formula & space group & system & method & remark & result \\
\hline
monoclinic ZrO$_{2}$ & P2$_{1}$/c, No. 14 & N replacing O complexed with Ca replacing Zr, charge +1, at a 3-fold site of O, C1 symmetry, local vibrational mode: the only one, mainly a stretch of O-N & PBEsol at r2SCAN's lattice & its lab check passed, but had no case like this & vibrational frequency in the harmonic approximation 1407 1/cm \\
α-cristobalite SiO$_{2}$(101) surface with a single-silanol density of 4.9 nm⁻² & - & reaction O-Fe(C5H5)* + H2O → O-Fe(OH)* + CpH (co-reactant's ligand exchange; following O-H* + FeCp2 → O-Fe(C5H5)* + CpH; the grafted Fe is bonded to one O and one OH of the surface), surface cell area 1.63 nm² & r2SCAN+rVV10 & - & ZPE contribution to the barrier height from an intermediate -0.12 eV; zero-point energy correction to the transition-state energy relative to the separated reactants -0.03 eV; ΔZPE_ads before reaction 0.12 eV; ZPE correction to the reaction energy, separated reactants → separated products 0.02 eV \\
step RhCl(CO)$_{2}$* + B* → Rh(CO)$_{2}$* + BCl* on Rh(211) with a preadsorbed B coverage of 10.3 nm⁻² & - & 1.07 nm² surface supercell & harmonic transition-state theory on optB88-vdW//rev-vdW-DF2 & the same calculation in rev-vdW-DF2 missed its lab check on clean surfaces' barriers; it may split as it lands; the surface itself rearranges; may be too fast, as any rise to the separated fragments isn't counted & log10 of the forward rate coefficient in s⁻¹ per surface site at 200 °C, for unit coverages of the reactants 3.9; log10 of the forward rate coefficient in s⁻¹ per surface site at 300 °C, for unit coverages of the reactants 5.5; log10 of the forward rate coefficient in s⁻¹ per surface site at 400 °C, for unit coverages of the reactants 6.7 \\
monoclinic HfO$_{2}$ & P2$_{1}$/c, No. 14 & Ir in an interstitial position, charge 0, spin 1/2, about C1 symmetry, nucleus: O with 3 Hf at 2.13 to 2.22 Å and 1 Ir at 2.15 Å, 2.15 Å from the atom with the most spin & HSE06 & this charge is never the stable one & ¹⁷O Fermi contact term -46.4 MHz; axial component of the ¹⁷O hyperfine tensor, (A∥ − A$_{iso}$)/2 -21.7 MHz; ¹⁷O quadrupole coupling constant -3.64 MHz; η$_{EFG}$ 0.46; Voronoi atomic spin population ρ 0.127 electrons; PAW-sphere s spin population of the atom 0.006 electrons \\
LaSi$_{2}$ & I4$_{1}$/amd, No. 141 & random distribution of lanthanum vacancies, 6.2 defects per 100 lattice sites, i.e. 19% of the La sublattice & r2SCAN on PBEsol geometries & from only two cells & g(E$_{F}$), electronic density of states per atom at the Fermi level 0.39 states/(eV atom) \\
wurtzite Al$_{0.67}$Sc$_{0.33}$N with 2.08% of the anions replaced by As & - & no applied stress, one quasirandom Al$_{32}$Sc$_{16}$N$_{47}$As supercell, lowest-energy route found for polarity inversion of 48 f.u., path unconstrained & r2SCAN+rVV10 & - & transition-state cell volume normalized per cation site 23.55 Å3; c/a ratio in the transition-state geometry 1.507; calculated band-gap energy (at the transition state) 2.72 eV \\
gaseous AsH2(hmds) & - & name: (bis(trimethylsilyl)amino)arsine & ωB97X-D3(BJ) & - & zero-point energy E$_{ZP}$ 6.743 eV \\
zinc blende GaN with Li on 8.33% of the cation sites and Hf on 16.7% of the cation sites & - & stress-free, one quasi-random Ga36Hf8Li4N48 cell & r2SCAN & the same calculation in HSE06 missed its lab check & calculated band-gap energy (counting any defect levels) 0.97 eV \\
tungsten-doped Zn$_{2}$SnO$_{4}$ (P$_{4122}$) (W on 6.25% of Sn sites, 7.7 × 10²⁰ W atoms per cm³) & - & non-SOC calculation, ordered array of neutral impurities, host at its undoped r2SCAN lattice constants & LAK on r2SCAN geometries & not checked against measurements; dopant states pin the Fermi level, so the carrier count is an estimate & ⟨E⟩ − E$_{VBM}$ of the lowest majority-spin W d conduction-band level 3.15 eV; E$_{min}$(W d, majority spin, CB) − E$_{VBM}$ 3.14 eV; majority-spin lowest W d band top in the conduction band, referenced to the valence band maximum 3.16 eV; electron occupancy of the lowest spin-up (majority) W d level in the conduction band 7 %; W weight of the lowest majority-spin W d level in the conduction band 73 % \\
the reaction IrF6* + Si* → IrF5* + SiF* on Ir(211) precovered with 3.7 Si per nm² & - & 1.09 nm² cell & r2SCAN+rVV10//rev-vdW-DF2 & the same calculation in rev-vdW-DF2 missed its lab check on clean surfaces' barriers; it may split as it lands; only an estimate, as no saddle converged & activation barrier with respect to the separately adsorbed reactants 0.70 eV \\
a-In–Ga–Zn–O with cation ratio In:Ga:Zn = 2:3:1 & - & Ga atom (bonded to 5 O; 3.51 Å from the defect) at an O vacancy (charge +2; the missing O was bonded to 1 In, 1 Ga and 1 Zn; nearest metals Zn at 1.7 Å, Ga at 1.9 Å, In at 2.3 Å, Ga at 3.5 Å and Ga at 3.8 Å) & HSE06 on r2SCAN geometries & such values missed their lab check; a learned potential made the glass & ⁷¹Ga NMR quadrupolar coupling parameter C_Q 13.0 MHz \\
intermediate species formed as PtF$_{6}$ and CH$_{3}$SH undergo gas-phase protonolysis to Pt(CH$_{3}$S)F$_{5}$ and HF & - & triplet, whose only reacting bonds are the old Pt-F and the new H-F & ωB97X-D3(BJ) & - & entropy with respect to the infinitely separated reactants (298 K, 1 bar) -121.3 J/(mol K); length of the shorter additional bond between the reactants (F-S) 2.33 Å; bond order (Mayer) of the shorter extra fluorine–sulfur bond joining the two reactants 0.22; d(F–S) of the longer extra bond linking the two reactants 2.39 Å; bond order (Mayer) of the longer extra fluorine–sulfur bond joining the two reactants 0.18; additional inter-reactant F–H bond distance 1.53 Å \\